Computed values

PtPdF5 (C2/c), neutral Pt-on-Pd antisite, 28-atom cell, from the pure elements
functional: vdW-DF3-opt1
remark: doubtful: it includes the strain energy of another functional's geometry
formation energy: 0.8 eV

tetragonal In2Al5Sb7 (I-4m2), neutral missing indium atom, 28 atoms per supercell, pure elements as reference
functional: hybrid DFT (HSE06)
remark: doubtful: it includes the strain energy of another functional's geometry
formation energy: 3.3 eV